First-principles data

With r²SCAN+rVV10, we obtain for Ir(111) on GeO2(101) (rutile structure) (remark: this method failed a lab check: a work of adhesion's change between two substrates) a work of separation of 1.48 J/m², a work of adhesion (at most twice the metal's surface energy) of 1.48 J/m² and a contact angle of 119 degrees.
With r²SCAN with HSE06 band edges, we obtain for crystalline MoWC2 on amorphous Al2O3 with 4.5 O/nm² between them (remark: a learned potential made the glass; doubtful) a hole barrier of 3.75 eV.
Calculations on In0.3125Ga0.6875P/In0.0625Al0.9375As0.125P0.875 on GaAs(001) with HSE06 + spin-orbit coupling yield an electron barrier from the first layer into the second of -0.440 eV, a hole barrier from the first layer into the second of 0.398 eV, a calculated first layer's gap of 1.960 eV and a calculated second layer's gap of 1.918 eV.
Calculations on CuAlSe$_2$(110) on ZnSiAs$_2$(110) with r²SCAN+rVV10 (remark: not checked against measurements) yield a valence offset (film less substrate) of -0.18 eV and a conduction offset (film less substrate) of 0.01 eV.